Calculated properties

With HSE06 + SOC, we obtain for MgS0.5Se0.5/GaAs on GaAs(110) a hole barrier from the first layer into the second of -2.062 eV, a theoretical first layer's gap of 3.843 eV and a theoretical second layer's gap of 1.304 eV.
With a dielectric-dependent hybrid + SOC, we obtain for BaTiO3/SrSn0.5Ti0.5O3 on SrSn0.5Ti0.5O3(001) (remark: this method failed a lab check: barrier for electrons) an electron barrier from the first layer into the second of 1.445 eV.
Calculations on PrCd (110) [Pm-3m]/Gd₂O₃ (110) [Ia-3] with r²SCAN+rVV10 yield a shortest distance across of 2.35 Å and an interface dipole of 2.09 eV.
With r²SCAN, we obtain for crystalline Cd₃Pd on an a-HfO₂ substrate (remark: a learned potential made the glass; this method failed its lab check) an effective work function of 4.104 eV.
Calculations on Ag (100) [Fm-3m]/ScN (100) [Fm-3m] with r²SCAN+rVV10 yield a shortest distance across of 2.47 Å and an interface dipole of 1.09 eV.
With r²SCAN+rVV10, we obtain for TiTe₂ (0001) [P-3m1]/CaMg₂N₂ (0001) [P-3m1] a shortest distance across of 2.95 Å and an interface dipole of 1.59 eV.
Calculations on Ar (111) [Fm-3m]/YI₃ (0001) [R-3] with r²SCAN+rVV10 yield a work of separation of 0.10 J/m², a shortest distance across of 3.99 Å and an interface dipole of 0.00 eV.
Calculations on the Si₀.₇₅Ge₀.₂₅/Si(110) heterostructure with an interfacial Ge or Si atom replaced by Be (2D concentration of 1.19×10¹⁴ atoms per cm²) with r²SCAN (remark: the alloy is an ordered stand-in) yield an energy relative to the main interface site (in place of Ge, in the second atomic layer of Si0.75Ge0.25) of 0.04 eV, an energy relative to the main interface site (in place of Si, in the second atomic layer of Si0.75Ge0.25) of 0.00 eV, an energy relative to the main interface site (in place of Ge, in the interior of Si0.75Ge0.25) of -0.01 eV and an energy relative to the main interface site (in place of Si, in the interior of Si0.75Ge0.25) of -0.04 eV.
With r²SCAN+rVV10, we obtain for Cu₂CdSiSe₄ (010) [Pmn2₁]/YF₃ (101) [Pnma] a work of separation of 0.45 J/m², a shortest distance across of 2.20 Å and an interface dipole of -0.04 eV.
Calculations on GaN with an a-Si₀.₇Al₀.₃O₁.₅₉N₀.₁₈ overlayer with r²SCAN with hybrid band edges (remark: a learned potential made the glass) yield a hole barrier of 1.002 eV.
With HSE06 + SOC, we obtain for the InₓGa₁₋ₓP (x = 0.5625)/Si₁₋ₓGeₓ (x = 0.90625) interface, coherently strained to (110)-oriented Ge a hole barrier from the first layer into the second of -0.915 eV, a theoretical first layer's gap of 1.851 eV and a theoretical second layer's gap of 0.749 eV.
Calculations on single-layer WSe₂ with an a-ZrO₂ overlayer with dielectric-dependent PBE0 (remark: a learned potential made the glass; this method failed its lab check) yield a theoretical insulator gap of 5.448 eV.